| crystal | symmetry | method | formation energy [eV/atom] |
|---|---|---|---|
| In4PAs3 | Cm | GGA-PBE | -0.24 |